Simulation summary

r2SCAN+rVV10 gives hexagonal WTeSe (P63mc, #186) a net spin moment of 0.00 μ_B/atom.

DFT-HSE06 gives cubic lanthanum gallium oxide (La3Ga5O12) (Ia-3d, #230) a net spin moment of 0.00 μ_B/atom.

DFT-r2SCAN predicts that rhombohedral Lu3BiIn4Te6Se2 (R-3m, #166) has a net spin moment of 0.00 μ_B/atom.

DFT-r2SCAN predicts that orthorhombic lithium magnesium titanium nitride (LiMgTi4N6) (Pmmm, #47) has a net spin moment of 0.00 μ_B/atom.

DFT-HSE06 gives orthorhombic zirconium tin oxide (Zr3SnO8) (Pmmm, #47) a net spin moment of 0.00 μ_B/atom.

DFT-r2SCAN gives Zn4SbTe2I (I-42m) a net spin moment of 0.00 μ_B/atom.

r2SCAN+rVV10 gives KPrS2 (R-3m) (remark: 4f moments left out) a net spin moment of 0.00 μ_B/atom.

DFT-r2SCAN gives AlTi4N3 MAX phase a net spin moment of 0.00 μ_B/atom.

DFT-r2SCAN predicts that BeScAlTiO6 (Pna21) has a net spin moment of 0.00 μ_B/atom.

DFT-r2SCAN gives trigonal Na3CaB6C6 (P312, #149) a net spin moment of 0.00 μ_B/atom.

DFT-r2SCAN gives trigonal SnGeSiO6 (P312, #149) a net spin moment of 0.00 μ_B/atom.

r2SCAN+U predicts that triclinic Cr4Ti5GeO18 (P-1, #2) has a net spin moment of 0.00 μ_B/atom.

DFT-PBEsol gives hexagonal titanium niobium nitride (TiNbN2) (P63/mmc, #194) a net spin moment of 0.00 μ_B/atom.

DFT-r2SCAN predicts that monoclinic Cs2BaPbV2O8 (P21, #4) has a net spin moment of 0.00 μ_B/atom.

DFT-r2SCAN gives orthorhombic cesium copper cadmium sulfide (Cs4Cu2Cd5S8) (Pban, #50) a net spin moment of 0.00 μ_B/atom.

DFT-r2SCAN predicts that trigonal AgCrP2S6 (P-31c, #163) (remark: the magnetic order is undecided) has a net spin moment of 0.00 μ_B/atom.